optB88-vdW on rev-vdW-DF2 geometries gives an ordered monolayer of the phosphonic acid C12H24F3O3P (R-PO(OH)2 → RPO3H* + ½ H2, R = 12,12,12-trifluorododecyl) on clean Ag(111) single-crystal surface (grafting density 3.47 molecules/nm², 1 per simulation cell) (remark: not checked against measurements; noisy by about 0.05 eV) a Φ_bare of 4.82 eV.